First-principles data

With DFT (r2SCAN), we obtain for a crystalline Ti3HfN4 gate electrode on amorphous HfSiO4, with 2 interfacial O atoms per nm² (remark: a learned potential made the glass) a Φm,vac (separated metal slab) of 4.299 eV and an unrelaxed work of separation of 2.371 J/m².

With DFT (r2SCAN), we obtain for a Ba3Be gate electrode on amorphous Al2O3 (remark: a learned potential made the glass) a Φm,vac (separated metal slab) of 2.291 eV.

With DFT (r2SCAN), we obtain for Zn3Mo on amorphous ZrO2 (remark: a learned potential made the glass) a Φm,vac (separated metal slab) of 4.078 eV and an unrelaxed work of separation of 1.151 J/m².

With DFT (r2SCAN), we obtain for a crystalline Mo3NbN4 gate electrode on amorphous Al2O3, with 4.5 interfacial O atoms per nm² (remark: a learned potential made the glass) a Φm,vac (separated metal slab) of 5.535 eV.

Calculations on a crystalline Zr3W gate electrode on amorphous Al2O3 with DFT (r2SCAN) (remark: a learned potential made the glass) yield a Φm,vac (separated metal slab) of 3.672 eV and an unrelaxed work of separation of 3.853 J/m².

With DFT (r2SCAN), we obtain for a largely disordered Ni3Y gate electrode on amorphous Al2O3, with 7 interfacial O atoms per nm² (remark: a learned potential made the glass) a Φm,vac (separated metal slab) of 3.238 eV.

With DFT (r2SCAN), we obtain for Sn3Ta on amorphous ZrO2 (remark: a learned potential made the glass) a Φm,vac (separated metal slab) of 4.229 eV and an unrelaxed work of separation of 0.713 J/m².

Calculations on a crystalline OsW gate electrode on amorphous Al2O3, with 4.5 interfacial O atoms per nm² with DFT (r2SCAN) (remark: a learned potential made the glass) yield a Φm,vac (separated metal slab) of 5.193 eV and an unrelaxed work of separation of 1.748 J/m².

Calculations on a crystalline HfWN2 gate electrode on amorphous ZrO2 with DFT (r2SCAN) (remark: a learned potential made the glass) yield a Φm,vac (separated metal slab) of 4.429 eV and an unrelaxed work of separation of 1.526 J/m².

Calculations on a TaSi gate electrode on amorphous Al2O3 with DFT (r2SCAN) (remark: a learned potential made the glass) yield a Φm,vac (separated metal slab) of 4.335 eV and an unrelaxed work of separation of 1.455 J/m².

With DFT (r2SCAN), we obtain for crystalline AlW on amorphous HfO2 with 7 O/nm² between them (remark: a learned potential made the glass) a Φm,vac (separated metal slab) of 4.597 eV and an unrelaxed work of separation of 2.723 J/m².

With DFT (r2SCAN), we obtain for a crystalline TiWN2 gate electrode on amorphous ZrO2, with 7 interfacial O atoms per nm² (remark: a learned potential made the glass) a Φm,vac (separated metal slab) of 6.833 eV.